Calculated properties

Crystal; Symmetry; Theory; DOS near EF (about ±0.4 eV) [states/eV per atom]
PtAu₂Zn; P4/mmm, No. 123; AM05; 0.195